Computed values

the aqueous cleavage of the Si-H bond of SiH2(OH)-H by OH⁻, 3 further explicit waters, etchant at 1 mol/L, an alternative to the lowest path found, associative path
functional: LC-ωPBE-D3(BJ)/SMD//B3LYP-D4
remark: this method missed its lab check
Gibbs energy barrier at 25 °C (largest rise from the reactants or any minimum reached first): 66.4 kJ/mol

monoclinic (P21/c) ZrO2 with La on 6.25% of the cation sites and compensating vacancies on 1.56% of the O sites, clamped to the polar phase's (111) plane at +1% biaxial strain, in its own lowest orientation, one quasi-random Zr30La2O63 cell
functional: DFT-PBEsol
remark: not checked against measurements
energy relative to the polar Pca21 film: 23.1 meV per formula unit

cuprite Cu$_2$O, Cl$_{\mathrm{O}}$ center, M$_{tot}$ = 1 μ_B at q = 0, M$_{tot}$ = 0 μ_B at q = -1, metastable state at q = -1
functional: r2SCAN + one-dimensional multiphonon theory with HSE06 coupling
remark: it has rearranged away from the named sites; one charge is never the lowest (negative U); from an extrapolated curve; other routes probably dominate; such values missed their lab check badly, and real capture can be far faster
direct multiphonon capture cross-section at 300 K (hole capture at charge -1): 3.1e-18 cm²

gas-phase protolysis Pt(CH3)CpCl2 + HCl → PtCpCl3 + CH4
functional: r2SCAN-D4//ωB97X-D3(BJ)
remark: the same calculation in ωB97M-V missed its lab check on transition metals' reaction enthalpies
reaction enthalpy at 298 K: -20.8 kJ/mol

(101)-oriented α-cristobalite SiO$_2$ with 4.9 × 10¹⁴ surface NH$_2$ groups/cm², Br atom (no bond to the surface; accepting 2 H bonds from N) of reacted HBr (split into Br (with no bond to the surface) and H (on N)), at a coverage of 0.61/nm²
functional: HSE06 ΔSCF on r2SCAN+rVV10 geometries
remark: not checked against measurements; one of several forms of this termination; the surface is metastable, as it has a lower form; other products may be lower
core-level Br 3d5/2 binding-energy shift (relative to Br bonded to H in gaseous HBr): -5.97 eV

oxygen vacancy (V_O) close to the interface between amorphous La$_2$O$_3$ and amorphous HfO$_2$, d = 0.4 Å from interface 2 into a-HfO$_2$, first shell 3 Hf / 1 La
functional: hybrid DFT (HSE06)
remark: one site in one model; the glass itself may hold the carrier; this method missed its lab check
transition level above valence band of amorphous La2O3 (0/-1): 4.16 eV
transition level below conduction band of amorphous La2O3 (0/-1): 0.57 eV
transition level above valence band of amorphous HfO2 (0/-1): 4.90 eV
transition level below conduction band of amorphous HfO2 (0/-1): 0.66 eV

InGaZnO4 (R3m) with Pb on 11.1% of the Zn sites (1.4×10²¹ cm⁻³), crystal with Ga and Zn in separate layers, periodic array of neutral dopants, at the undoped r2SCAN lattice, no spin-orbit coupling
functional: HSE06 on r2SCAN geometries
remark: not checked against measurements
shift of the valence band edge on doping (aligned at the host's cores): -0.078 eV
spectral weight kept by the valence band edge: 86 %
share of the valence band edge on Pb: 0.4 %

CH$_3$CH$_2$OH* → CH$_3$CH$_2$O* + H* on Ir(111) at an hfac precoverage of 1.9 nm⁻², 1.61 nm² cell, hfac: hexafluoroacetylacetonate
functional: RPBE//rev-vdW-DF2
remark: not checked against measurements
reaction energy (each species adsorbed separately): 0.33 eV

InSb:Mg (F-43m, N_Mg = 9.0×10²⁰ cm⁻³, 6.25% of In sites), periodic dopant array, charge state q = 0, cell fixed to the undoped r2SCAN+rVV10 lattice, no SOC
functional: DFT (r2SCAN)
remark: not checked against measurements
dopant scattering potential for holes (rms matrix element times cell volume, between states 0.68 Å⁻¹ apart and 0.27 eV from the band edge): 30 eV Å³

wurtzite GaN [P63mc], interstitial W, charge +1, spin 1/2, about Cs symmetry
functional: PBEsol on HSE06 geometries
net spin on all the Ga atoms: 0.17 electrons
net spin on all the N atoms: 0.27 electrons
net spin on all the W atoms: 0.56 electrons

Ge_N-doped cubic BN (F-43m) at 1.56% N-site occupancy (1.3×10^21 cm^-3), regular array of uncharged dopant atoms, r2SCAN-optimized cell of the undoped host, site point group 3m, spin-orbit effects omitted
functional: HSE06 on r2SCAN geometries
remark: not checked against measurements
calculated band gap of the undoped host: 5.786 eV

aqueous conversion of [Ti(C7H4O3)(OH)4]²⁻ (octahedral, singlet, ligand bound by 1 carboxyl O and 1 phenolic O) to [TiO(C7H4O3)(OH)2]²⁻ (square pyramidal, singlet, ligand bound by 1 carboxyl O and 1 phenolic O), balanced by liquid water; ligand, in any protonation state: salicylate
functional: LC-ωPBE-D3(BJ)/SMD//B3LYP-D4 with no outer waters
remark: not checked against measurements
standard Gibbs energy change at 25 °C: -28.2 kJ/mol

amorphous gallium zinc oxide with an atomic Ga:Zn ratio of 1:1, Zn atom (bonded to 3 O; to 5 O without the defect; 2.79 Å from the defect) at an O vacancy holding two H (charge +2; as one H on metal and a hydroxyl; the missing O was bonded to 2 Ga and 1 Zn; nearest metals Ga at 1.8 Å, Zn at 2.2 Å, Ga at 2.9 Å, Zn at 3.1 Å and Ga at 3.2 Å)
functional: HSE06 on r2SCAN geometries
remark: such values missed their lab check; a learned potential made the glass
quadrupole coupling C_Q of ⁶⁷Zn: 54.5 MHz

Mo(NH$_2$)(PF$_3$)$_3$* → Mo(NH$_2$)(PF$_3$)$_2$* + PF$_3$* on the Mo/N-terminated β-Mo$_2$N(001) surface
functional: harmonic transition-state theory on optB88-vdW//rev-vdW-DF2
remark: the same calculation in rev-vdW-DF2 missed its lab check on barriers; further bonds break past the saddle
log10 of the forward rate constant in s⁻¹ (200 °C): 2.3
log10 of the forward rate constant in s⁻¹ (300 °C): 4.0
log10 of the forward rate constant in s⁻¹ (400 °C): 5.2
log10 of the backward rate constant in s⁻¹ (300 °C, per site at unit coverages): 6.7

Fe on Ga's site with added H near the interface of SiO2 on the polar faces of GaN, 3.2 Å deep in GaN, interface 1, Ga-face (0001) GaN/SiO$_2$
functional: hybrid DFT (HSE06)
remark: one site in one model; its depth differs with its charge; not checked against measurements
binding energy (positive if bound) relative to interstitial H 4.8 Å into the GaN (Fermi level at the VBM of GaN): 0.63 eV
binding energy (positive if bound) relative to interstitial H 4.8 Å into the GaN (Fermi level at mid-gap of GaN): 1.14 eV
binding energy (positive if bound) relative to interstitial H 4.8 Å into the GaN (Fermi level at the CBM of GaN): 1.20 eV

bare Ru(0001), band of the skeletal bend at C bonded to O, two Ru and W (mixed with the skeletal bend at Ru bonded to C, O and 9 Ru; the 3rd highest in wavenumber of 3 such; one mode per cell) at the reacting site after the step W(CO)6 → W(CO)5* + CO*, 1.0 nm² cell
functional: DFT-PBEsol
remark: not checked against measurements; the product may have lower forms
infrared intensity (per cell, field normal to the surface): 1.9 km/mol